Calculated properties

DFT (r2SCAN) run on Ru at the Cu(111)/TaN(0001) coincidence interface with Ta-terminated WC-type TaN, solute at its lowest-energy site, one per 0.66 nm², with TaN strained -0.6% and -0.6% to fit a 4:3 surface-cell match at 30° rotation (remark: an idealized interface, with no sites tried inside the TaN) finished: shortest Ru-Cu distance from the solute = 2.43 Å, shortest Ru-Ta distance from the solute = 2.44 Å, Bader charge of the Ru solute = -0.62 e, Voronoi volume of the Ru solute = 13.1 Å³
DFT (r2SCAN) run on Ru at the coincidence interface of Cu(111) with Ru(0001), preferred site, one solute per 0.72 nm², interface cell of 13:12 surface cells, relative rotation 16.1°, strain applied to Ru -2.7% and -2.7% (remark: an idealized interface, with no sites tried inside the Ru) finished: shortest Ru-Cu distance from the solute = 2.48 Å, shortest Ru-Ru distance from the solute = 2.51 Å, Bader charge of the Ru solute = -0.16 e, Hirshfeld magnetic moment of the Ru solute = 0.00 μB, Voronoi volume of the Ru solute = 12.5 Å³